DFT results

| formula | space group | functional | strongest Raman line [cm-1] | strongest Raman line percent of area | strongest Raman line efficiency [×10⁻⁹ per cm per sr] | total Raman efficiency [×10⁻⁹ per cm per sr] | mean electronic permittivity |
|---|---|---|---|---|---|---|---|
| orthorhombic GaBiS3 | #40 | r2SCAN+rVV10 and r2SCAN | 304 | 30 | 2200 | 7100 | 6.84 |
| hexagonal Rb2Se2 | #189 | r2SCAN+rVV10 and r2SCAN | 257 | 69 | 820 | 1200 | 3.29 |